formula  symmetry  functional  result
Y2P  P-3m1, trigonal  r2SCAN+rVV10  nearest neighbours (Y–P) 2.76 Å
Mg3HgS4  Pmn21, orthorhombic  r2SCAN meta-GGA  nearest neighbours (Mg–S) 2.44 Å; nearest neighbours (Hg–S) 2.57 Å
SrMg4Ag2  P42/mnm, tetragonal  r2SCAN meta-GGA  nearest neighbours (Mg–Ag) 2.85 Å; nearest neighbours (Sr–Ag) 3.36 Å
telluronevskite (Bi3TeSe2)  P-3m1  r2SCAN+rVV10  nearest neighbours (Bi–Se) 2.88 Å; nearest neighbours (Bi–Bi) 3.01 Å; nearest neighbours (Bi–Te) 3.23 Å